DFT results

According to PBEsol, the (1 0 0) facet of NbWSi4 (Cmmm, #65) (9.1 Å slab) has a work function of 4.2 eV.

At the PBEsol level, the (11-20) surface of RuRh (R-3m) (4.0 Å film) shows a work function of 4.6 eV.

According to PBEsol, a (111) film of Rh (about 11 Å thick) has a work function of 5.3 eV.

According to LDA, a (0001)-cut slab of Pb (approx. thickness 15 Å, Ge instead of the outermost Pb) has a work function of 4.6 eV.

According to PBEsol, the (1 1 1) facet of Sc3In (Pm-3m, #221) (10.3 Å slab) has a work function of 3.8 eV.

At the LDA level, the (0 1 0) facet of TiMo2 (Fmmm, #69) (9.1 Å slab) shows a work function of 4.9 eV.

At the PBEsol level, the (0 1 0) facet of Ta2WCN2 (Amm2, #38) (17.5 Å slab) shows a work function of 4.3 eV.

According to PBE, the (0 0 1) facet of Ti5Te4 (I4/m, #87) (5.6 Å slab) has a work function of 3.9 eV.